Simulation summary

Crystal  Space group  Case  Functional  Surface energy γ [J m⁻²]
Mg3Cr2Al18  Fd-3m  (110) surface, ending in half a plane of MgCr over 2 Al  r2SCAN  1.22
Sr2Ca2As2O  I4/mmm, tetragonal  (116) surface plane, terminated by half a plane of Ca, with As beneath  r2SCAN+rVV10  1.15
BiCuSF2  Cmcm, orthorhombic  (130) surface plane, S-terminated, with Bi beneath  r2SCAN  0.36
CaCrP2O7  P-1, triclinic  (100) surface plane, O-terminated, with O beneath  r2SCAN+U  0.61
ψ-Au3In2  -  (10-10) surface plane, terminated by half a plane of Au, with AuIn beneath  r2SCAN  0.81
Cs4PbO3  P2_1, monoclinic  (100) surface plane, Cs-terminated, with Cs and O beneath  r2SCAN+rVV10  0.31
Y3RuPd2  P4/mmm, tetragonal  (100) surface plane, terminated by half a plane of RuPd2, with 3 Y beneath  r2SCAN  1.57
Ti5TaC6  C2/m, monoclinic  (010) surface plane, Ti2C2-terminated, with TiTaC2 beneath  r2SCAN  3.77
Ba9In4  I4/m, tetragonal  (001) surface plane, Ba9In4-terminated, with Ba9In4 beneath  r2SCAN  0.43
BaPtTeO6  P312, trigonal  (0001) surface plane, terminated by half a plane of Ba, with 3 O beneath  r2SCAN  0.89
TaMnFeAl  F-43m, cubic  (110) surface plane, TaMnFeAl-terminated, with TaMnFeAl beneath  r2SCAN  2.10
Ti2Pd2InBi  I-42d, tetragonal  (101) surface plane, terminated by half a plane of Pd, with TiBi, Pd and TiIn beneath  r2SCAN  1.43
yttrium polyphosphate  P2_1/m, monoclinic  (100) surface plane, O-terminated, with 5 O beneath  r2SCAN  0.45
Y4AuTe3  Cmmm, orthorhombic  (201) surface plane, Y-terminated, with Y2AuTe3 beneath  r2SCAN+rVV10  0.72
Ba19In9N9  C2/m, monoclinic  (11-1) surface plane, Ba-terminated, with BaIn, Ba and In beneath  r2SCAN+rVV10  0.53
Ag2AlBO4  I-4, tetragonal  (100) surface plane, O-terminated, with O beneath  r2SCAN  0.72
Sc2GeO5  C2/c, monoclinic  (100) surface plane, O-terminated, with ScO, GeO, ScO, O, O, ScO, GeO, ScO, O, O and ScO beneath  r2SCAN  1.12
Ba2CaRuO6  Fm-3m, cubic  (110) surface plane, terminated by 2 O, with Ba2CaRuO2 beneath  r2SCAN  0.96
monoclinic cobalt diarsenide  -  (100) surface plane, As-terminated, with Co beneath  r2SCAN  1.10
C10H18Cu2N4O10  P-1  (01-1) surface, ending in H (out of H2O2) over O (out of NHO), H, half a plane of H, H, N, NH (out of NHO), Cu, HO2 (out of H2O2) and H  r2SCAN+rVV10  0.23
NbVO4  C2/m, monoclinic  (001) surface plane, terminated by 2 O, with V beneath  r2SCAN+U  0.82
ZnInGaO4  Cmcm  (010) surface, ending in 2 O over ZnGa  r2SCAN  1.30
delafossite AgAlO2  R-3m  (01-15) surface, ending in half a plane of Ag over O  r2SCAN  1.36
Mn5Ge2  Ibam, orthorhombic  (021) surface plane, Mn-terminated, with Mn and MnGe2 beneath  r2SCAN  1.34